Q: What does HSE06-D3(BJ)//r2SCAN+rVV10 with a ωB97M-V cluster correction give for the etch step (*Si)SiBr3 + H2O(g) → *SiH + SiBr3(OH)(g) (H2O breaking the last Si-Si back bond) on H-terminated Si(111) (one H per surface Si atom) (1.15 nm² cell) (remark: r2SCAN+rVV10 missed its lab check on barriers)?
A: The activation energy from the adsorbed state is 1.98 eV, the TS energy relative to isolated reactants is 1.80 eV, the E(TS) − E(adsorbed products) is 2.65 eV and the overall activation energy (maximum energy rise from any state to any later state, desorption included) is 1.98 eV.